Simulation summary

1. Ba2SrMg2Sb4 (space group C2/m): r2SCAN d_avg (Sb site to first-shell neighbours) 2.887 Å
2. Ga3BNSb3 (space group Cm): r2SCAN d_avg (Sb site to first-shell neighbours) 2.558 Å